We ran PET-OMat-S (machine-learned potential) on hcp lanthanum metal (-0.8% (0001) biaxial strain) and found that its E(ε) − E(0) is 0.592 meV atom⁻¹ and its mean in-plane normal stress in the tension-positive convention is -0.324 GPa.
We ran PET-OMAD-S (machine-learned potential) on 2H delafossite copper(I) gallium oxide (-1.5% (0001) biaxial strain) and found that its E(ε) − E(0) is 4.434 meV atom⁻¹ and its mean in-plane normal stress in the tension-positive convention is -4.487 GPa.
When WMoO6 [P21] (+2% biaxial strain in the (001) plane, other dimensions held) is calculated with SevenNet-0 (machine-learned potential), the E(ε) − E(0) is 7.444 meV atom⁻¹ and the mean in-plane normal stress in the tension-positive convention is 4.259 GPa.
When Hg₅Se₂Te₃ [No. 5] (-3% (001) biaxial strain) is calculated with SevenNet-0 (machine-learned potential), the E(ε) − E(0) is 5.934 meV atom⁻¹ and the mean in-plane normal stress in the tension-positive convention is -0.914 GPa.
We ran EAM (force field) on FeCoPtNi [No. 47] (-2% (001) biaxial strain) and found that its E(ε) − E(0) is 4.263 meV atom⁻¹ and its mean in-plane normal stress in the tension-positive convention is -3.127 GPa.
When an ultrathin sheet of GeSnS₂Se₂ (uniaxial ε = -1.2% along the shortest lattice translation) is calculated with PBEsol, the E(ε) − E(0) is 1.346 meV atom⁻¹ and the σ2D (uniaxial, tensile positive) is -0.889 N/m.
We ran PET-OMat-S+D3(BJ) (machine-learned potential) on Zr₂GeSiO₈ [No. 82] (-1% (100) biaxial strain) and found that its E(ε) − E(0) is 2.261 meV atom⁻¹ and its mean in-plane normal stress in the tension-positive convention is -3.618 GPa.
When Zr₃TiN₄ [No. 123] (+1.5% (001) biaxial strain) is calculated with PET-MAD-S 1.6 (machine-learned potential), the E(ε) − E(0) is 8.555 meV atom⁻¹ and the mean in-plane normal stress in the tension-positive convention is 7.591 GPa.
We ran PET-OMAD-S (machine-learned potential) on WGeO₄ [No. 52] (+0.5% (010) biaxial strain) and found that its E(ε) − E(0) is 0.389 meV atom⁻¹ and its mean in-plane normal stress in the tension-positive convention is 0.936 GPa.
We ran PET-OMAD-S (machine-learned potential) on low-temperature lithium orthoarsenate (+0.5% (001) biaxial strain) and found that its E(ε) − E(0) is 0.228 meV atom⁻¹ and its mean in-plane normal stress in the tension-positive convention is 0.699 GPa.
When Mn₄Te₃Se [No. 166] (+0.75% [0001] uniaxial strain) is calculated with MACE-MPA-0 (machine-learned potential), the E(ε) − E(0) is 0.238 meV atom⁻¹ and the uniaxial stress σ (positive in tension) is 0.437 GPa.
We ran PBEsol on Rb2PtCl4 [P4/mmm] (+1% uniaxial strain along [110]) and found that its E(ε) − E(0) is 0.249 meV atom⁻¹ and its uniaxial stress σ (positive in tension) is 0.198 GPa.
We ran PBEsol on MgZnO2 [Pmn21] (-1% biaxial strain in the (001) plane) and found that its E(ε) − E(0) is 1.012 meV atom⁻¹ and its mean in-plane normal stress in the tension-positive convention is -1.280 GPa.
We ran SevenNet-l3i5 (machine-learned potential) on Sr₃FeWO₇ [No. 107] (applied [001]–[110] shear of +5.4%) and found that its E(ε) − E(0) is 6.483 meV atom⁻¹ and its shear component of the stress tensor is 2.707 GPa.
When manganese metagermanate ilmenite (+2% [0001] uniaxial strain) is calculated with PET-OMat-S (machine-learned potential), the E(ε) − E(0) is 2.703 meV atom⁻¹ and the uniaxial stress σ (positive in tension) is 3.951 GPa.
When titanium(IV) oxide-II (+0.5% [001] uniaxial strain) is calculated with Buckingham (force field), the E(ε) − E(0) is 0.216 meV atom⁻¹ and the uniaxial stress σ (positive in tension) is 1.380 GPa.
When WMoSi₄ [No. 12] (-1.5% (001) biaxial strain) is calculated with PET-MAD-S 1.6 (machine-learned potential), the E(ε) − E(0) is 9.048 meV atom⁻¹ and the mean in-plane normal stress in the tension-positive convention is -7.490 GPa.
When K4CrPtF12 [R-3m] (+1.5% biaxial strain in the (0001) plane, other dimensions held) is calculated with MACE-MPA-0 (machine-learned potential), the E(ε) − E(0) is 0.679 meV atom⁻¹ and the mean in-plane normal stress in the tension-positive convention is 0.395 GPa.
When ScCdInO₄ [No. 160] (+1.6% (0001) biaxial strain) is calculated with AM05, the E(ε) − E(0) is 5.665 meV atom⁻¹ and the mean in-plane normal stress in the tension-positive convention is 3.876 GPa.
When WMo₂ [No. 69] (-1.5% (001) biaxial strain) is calculated with EAM (force field), the E(ε) − E(0) is 11.36 meV atom⁻¹ and the mean in-plane normal stress in the tension-positive convention is -7.903 GPa.
We ran GFN1-xTB (tight binding) on fluorite-type cobalt disilicide (+2% strain along the [111] axis, no transverse cell relaxation) and found that its E(ε) − E(0) is 4.048 meV atom⁻¹ and its uniaxial stress σ (positive in tension) is 4.434 GPa.
We ran PBE on In₄NPAs₂ [No. 8] (-1% (001) biaxial strain) and found that its E(ε) − E(0) is 1.473 meV atom⁻¹ and its mean in-plane normal stress in the tension-positive convention is -0.960 GPa.
We ran PBE on SnSiGeAs₄ [No. 3] (-1.5% (001) biaxial strain) and found that its E(ε) − E(0) is 2.933 meV atom⁻¹ and its mean in-plane normal stress in the tension-positive convention is -1.278 GPa.
When RbAlO₂ (rubidium aluminate) [No. 227] (biaxially strained by +2.4% in the (001) plane, cell otherwise fixed) is calculated with PET-OMAD-S (machine-learned potential), the E(ε) − E(0) is 10.97 meV atom⁻¹ and the mean in-plane normal stress in the tension-positive convention is 4.257 GPa.